DFT results

TaH3Cp2 adsorbed on N-terminated ε-TaN(10-11) was studied in rev-vdW-DF2 (remark: an adsorbate's ring lies on the surface, and has nearly left its metal), where its shortest bond from adsorbate Ta to surface N equals 2.04 Å, its shortest bond from adsorbate Ta to surface Ta equals 3.08 Å, its shortest bond from adsorbate C to surface Ta equals 2.32 Å, its shortest bond from adsorbate H to surface Ta equals 1.91 Å, its longest C-C bond length within the adsorbate equals 1.55 Å and its longest Ta-C bond length within the adsorbate equals 2.45 Å.